Calculated properties

Crystal & Symmetry & Case & Method & Remark & Electronic density of states near the Fermi level (within about 0.4 eV) [states/eV per atom] \\
\hline
Ti2Pt9In & P4/mmm & neutral Pt vacancy (site 3 of 4), 24-atom cell & PBEsol & - & 0.441 \\
NbPd12Al3 & P4/mmm & Zn substituting for Pd (site 2 of 5), 4.17% Zn & r²SCAN & - & 0.359 \\
Ba₂Sn₂S₃O₃ & Fmmm & - & PBEsol & doubtful & 0.292 \\
Nb₄ZnC₂P & P6̄m2 & neutral vacancy on the phosphorus sublattice, 32-atom host supercell & PBEsol & - & 0.387 \\
TaTi4C5 & I4/m & neutral C vacancy (next to 1 Ta and 5 Ti), 30-atom cell & r²SCAN+rVV10 & - & 0.207 \\
Sr₃Pd₆Bi₂Sb & P3̄m1 & neutral antimony on the bismuth site, 36-atom host supercell & HSE06 & - & 0.270 \\
BaZn3Ga4 & P4/mmm & neutral Ba vacancy, 32-atom cell & r²SCAN & - & 0.387 \\
B20 nickel monosilicide & P2₁3 & germanium-on-silicon substitution, substitution level 1/16 & r²SCAN-L & - & 0.359 \\
SiTe & P-3m1 & I substituting for Te (site 3 of 3), 1 in 24 & SCAN+rVV10 & - & 0.164 \\
CoIn₆ & P4/mmm & lead-on-indium substitution (site 2 of 3), substitution level 1/24 & rVV10 & - & 0.636 \\
Sr₃Mg₂ & P4/mmm & - & PBEsol & - & 1.006 \\
Au₄Cu₄Ge & I4/mmm & cadmium-on-gold substitution, substitution level 1/12 & HISS & - & 0.217 \\
WC-type molybdenum mononitride & P6̄m2 & zinc-on-molybdenum substitution, with 12.5% zinc & MS0 & - & 0.418 \\
Y5Sb3 & P63/mcm & neutral Sb vacancy, 32-atom cell & LDA & - & 0.911 \\
MgZr₂Ti & P4/mmm & neutral titanium self-interstitial, 36-atom host supercell & PBEsol & - & 0.960 \\
Y₃NiSn₅ & P31m & neutral vacancy on the tin sublattice (9-fold site), 27-atom host supercell & PBEsol & - & 0.605 \\